DFT results

Crystal	Space group	System	Functional	out-of-plane strain ε⊥ for the (0001) orientation [%]
ilmenite-type NaNbO3	-	biaxial ε∥ = +1%, (0001) plane	DFT (r2SCAN)	-0.629
Hf3SSe2Te3	P3m1	-4.5% biaxial strain in the (0001) plane	r2SCAN+D3(BJ)	2.165
ZrTe2	R-3m	biaxial ε∥ = -0.5%, (0001) plane	r2SCAN+D3(BJ)	0.226
CdHgS2	P3m1	biaxial ε∥ = -1.2%, (0001) plane	DFT (PBEsol)	1.134